rock-salt YN (Fm-3m): theory against experiment

Density. Measurements give 5.9 g/cm³ and 5.89 g/cm³ (X-ray density). Calculations give 5.87 g/cm³ with HSE06, 5.84 g/cm³ with r²SCANh, 5.794 g/cm³ with PBE, 5.99 g/cm³ with HSEsol, 5.87 g/cm³ with r²SCAN+rVV10, 5.973 g/cm³ with PBEsol and 5.824 g/cm³ with r2SCAN.

Cohesive energy. In the lab it is 1197 kJ/mol, or 6.203 eV per atom (heats of formation). Calculations give 6.5 eV/atom with AFQMC on cohesion (with the RPA's size correction), 6.44 eV/atom with the RPA on formation and cohesion (on r²SCAN's orbitals), 6.61 eV/atom with r²SCAN+rVV10, 6.44 eV/atom with RPA, on the r²SCAN structure, 6.51 eV/atom with AFQMC, on the r²SCAN structure, 6.43 eV/atom with PBE and 6.41 eV/atom with r2SCAN.

Band gap. In the lab it is 1.5 eV. Calculations give 3.39 eV with M08-HX, 0.82 eV with LAK, 1.15 eV with GW (G0W0 from HSE06), 1.03 eV with HSE06+D3, 0.08 eV with PBEsol, 0.84 eV with GW (G0W0 from LDA), 0.00 eV with LDA, 1.61 eV with GLLB-SC, 1.09 eV with HSE06, 0.24 eV with optB88-vdW, 0.21 eV with PBE, 0.63 eV with GW (G0W0 from PBE), 0.79 eV with TPSSh and 0.59 eV with r2SCAN.